Computed values

According to DFT-r2SCAN, AlZn7Y2 (P-4m2) has a density of states at the Fermi level of 0.43 per eV per atom. According to r2SCAN+rVV10, TiLiKSe3 (C2/c) has a volume of 24.9 A^3/atom. At the r2SCAN+U+rVV10 level, Al2MnI2Br6 (C2/m) shows a density-of-states mass of conduction electrons of 12 m₀, an effective DOS Nc (T = 300 K) of 1e+21 cm^-3, an E(next same-spin CB) − E(lowest CB) of 0.04 eV, an effective mass (holes) of 6.0 m₀, an effective hole mass for density of states calculations of 6.9 m₀ and an effective density of states for holes at T = 300 K of 4.6e+20 cm^-3. According to DFT-r2SCAN, BiInPd14 (P4/mmm) has a formation energy from the elements of -0.19 eV atom⁻¹.